{"formula": "(001)-oriented Mg3SSe2 surface", "sg": "Immm", "case": "d_slab = 11.4 Å", "xc": "r2SCAN+D4", "theoretical energy band gap [eV]": 1.9}
{"formula": "MnCo3", "sg": "I4/mmm", "xc": "PBEsol", "remark": "doubtful; without LO-TO splitting", "highest Γ-point phonon frequency [cm-1]": 263}
{"formula": "PtAu3", "sg": "P-6m2", "case": "Ag substituting for Pt, 1 in 9", "xc": "PBEsol", "remark": "doubtful", "DOS near E_F (about ±0.4 eV) [states/eV per atom]": 0.423}
{"formula": "Ti2Nb5Mo", "sg": "I4/mmm", "case": "(100) surface, 9.1 Å film", "xc": "HSE06", "theoretical energy band gap [eV]": 0.0}
{"formula": "ThNiAl", "sg": "P31m", "case": "Ge replacing Al (GeAl), 1/9 substitution", "xc": "PBEsol", "ΔE_sub [eV]": -0.3}
{"formula": "Si2Se", "case": "S replacing Se (SSe) in a sheet, 1/16 substitution", "xc": "HSE06", "ionization potential (IP) [eV]": 5.2}
{"formula": "(11-20)-oriented TiNb3C3 surface", "sg": "R3m", "case": "d_slab = 6.2 Å", "xc": "HSEsol", "remark": "doubtful: it includes the strain energy of another functional's geometry", "E_surf [J m-2]": 3.5}
{"formula": "Zn3GaO4", "sg": "I-42m", "case": "neutral Ga-on-Zn antisite defect (GaZn) (site 1 of 2), 32-site supercell", "xc": "HSE06", "DOS near E_F (about ±0.4 eV) [states/eV per atom]": 0.087}
{"formula": "RbSnCl3", "sg": "R-3", "xc": "DD-r2SCANH", "theoretical largest spacing between adjacent energy levels near the Fermi level [eV]": 6.338, "theoretical gap between the highest occupied and lowest unoccupied levels [eV]": 6.338}
{"formula": "MoPd2", "sg": "R-3m", "xc": "PBEsol", "volume [Å^3/atom]": 15}
{"formula": "TaWGeSi3", "sg": "P4mm", "case": "neutral Si-on-Ge antisite, 24-atom cell, from the pure elements", "xc": "r2SCAN", "formation enthalpy [eV]": -0.6}
{"formula": "Ag5SnSe6", "sg": "C2/m", "xc": "r2SCAN+SOC", "DOS near E_F (about ±0.4 eV) [states/eV per atom]": 0.408}
{"formula": "Mg2Si", "sg": "P4/nmm", "case": "neutral Si vacancy (VSi), 24-site supercell", "xc": "rSCAN", "remark": "doubtful", "DOS near E_F (about ±0.4 eV) [states/eV per atom]": 0.239}
{"formula": "Y3Zn", "sg": "P4/mmm", "xc": "LDA", "DOS near E_F (about ±0.4 eV) [states/eV per atom]": 1.308}
{"formula": "(110)-oriented NbV5W4 surface", "sg": "P4/mmm", "case": "d_slab = 6.5 Å", "xc": "MS-B86bl", "E_vac − E_F [eV]": 4.7}
{"formula": "(11-20)-oriented AgSn2Sb surface", "sg": "R-3m", "case": "d_slab = 8.4 Å", "xc": "r2SCAN+SOC", "remark": "doubtful: it includes the strain energy of another functional's geometry", "E_surf [J m-2]": 0.4}